Computed values

We ran PBE on the (010) surface plane of zirconium germanate (#65) (6.7-Å-thick slab) and found that its computed band gap is 1.80 eV.